| Compound | Symmetry | Case | Method | Remark | WF [eV] |
|---|---|---|---|---|---|
| MnNi3(100) slab | No. 139 | 7.0 Å film | r2SCAN | not the ground state | 4.55 |
| TiPtGe2(110) slab | No. 26 | 8.9 Å film | PBEsol | doubtful: the cells may differ in a second way, such as a distortion that only some of them made, so their differences needn't come from the stated change | 4.40 |
| Hf2Ru6C(111) slab | No. 225 | 9.1 Å film | PBEsol | - | 4.88 |
| Sr3InAlSi2(010) slab | No. 44 | 7.2 Å film | r2SCAN+SOC | - | 3.30 |
| BaIrGa2(11-20) slab | No. 166 | 8.6 Å film | r2SCAN | - | 3.18 |
| AuTe2Cl(010) slab | No. 8 | 6.0 Å film | PBEsol | - | 5.16 |
| PtCu6(10-11) slab | No. 148 | 12.9 Å film | HSE06 | - | 4.29 |
| Zr4PtCu | - | (100) film, about 10 Å thick | PBEsol | - | 3.37 |
| Ag2CuSnSe4(100) slab | No. 82 | 14.7 Å film | GAM | - | 4.99 |
| SrScPd2Al(100) slab | No. 119 | 4.3 Å film | HSE06 | - | 2.92 |
| Nb2Au3(110) slab | No. 139 | 8.1 Å film | HSE06 | - | 4.40 |
| Sc4FeTe | C2/c | (001) surface, 7.6 Å film | HSE06 | - | 3.08 |